Q: What does ωB97X-D3(BJ) give for the metathesis reaction In(CH3)3 + SiF4 → In(CH3)2F + SiF3CH3 in the gas phase?
A: The bond length r(In–C) (reactant 1, reacting bond) is 2.15 angstrom, the Mayer bond order (MBO) of the reactive In–C bond in the first reactant is 1.03, the q_Hirshfeld(In) in the first reactant is 0.60 e, the Si–F interatomic distance for the bond undergoing reaction in the second reactant is 1.57 angstrom, the Si-F Mayer BO (reacting bond, reactant 2) is 1.20 and the Hirshfeld charge on Si in the second reactant is 0.69 e.